Simulation summary

At the SevenNet-0 (machine-learned potential) level, Ta6WPd [I4/mmm, No. 139] shows a softest optical mode frequency at q = 0 (negative if unstable) of 31.41 1/cm.
According to MACE-MPA-0 (machine-learned potential), Ni4AuIn [C2/m] has a softest optical mode frequency at q = 0 (negative if unstable) of 82.77 1/cm.
According to PET-OMat-S (machine-learned potential), FePt3Ni3 [R3m] has a softest optical mode frequency at q = 0 (negative if unstable) of 40.11 1/cm.
At the rVV10 level, C10ZnMn2O10 [P-1, No. 2] shows a softest optical mode frequency at q = 0 (negative if unstable) of 50.65 1/cm.
According to MACE-MPA-0 (machine-learned potential), Fe4Mn8In3Ga [Pm-3m, No. 221] has a softest optical mode frequency at q = 0 (negative if unstable) of 37.44 1/cm.
According to rVV10, C12H16CdN2Te8 [C2/m, No. 12] has a softest optical mode frequency at q = 0 (negative if unstable) of -28.87 1/cm.
According to PET-OMat-S (machine-learned potential), VNiGa [P63/mmc] has a softest optical mode frequency at q = 0 (negative if unstable) of 88.46 1/cm.
According to MACE-MPA-0 (machine-learned potential), Pt4Au3Sn [I4/mmm, No. 139] has a softest optical mode frequency at q = 0 (negative if unstable) of 56.45 1/cm.
According to PET-OMat-S (machine-learned potential), Nd2Cu2Cd [Immm, No. 71] has a softest optical mode frequency at q = 0 (negative if unstable) of 80.58 1/cm.
At the PBEsol level, Ti2PtNiGe2 [R3m, No. 160] shows a softest optical mode frequency at q = 0 (negative if unstable) of 109.2 1/cm.
According to GFN1-xTB (tight binding), HfTi3C2N2 [Pmmm] has a softest optical mode frequency at q = 0 (negative if unstable) of 122.4 1/cm.
At the PBEsol level, Sc4Sb2PS [P4/mmm, No. 123] shows a softest optical mode frequency at q = 0 (negative if unstable) of 67.93 1/cm.
According to r2SCAN, LiVRhTl [F-43m] has a softest optical mode frequency at q = 0 (negative if unstable) of 163.8 1/cm.
According to MACE-MPA-0 (machine-learned potential), MnAl2GeO6 [R3, No. 146] has a softest optical mode frequency at q = 0 (negative if unstable) of 157.4 1/cm.
At the r2SCAN+D3(BJ) level, C7H7N5O2S [P-1, No. 2] shows a softest optical mode frequency at q = 0 (negative if unstable) of 40.22 1/cm.
According to rVV10, C18H14O2S2 [P-1, No. 2] (at 2 GPa) has a softest optical mode frequency at q = 0 (negative if unstable) of 64.98 1/cm.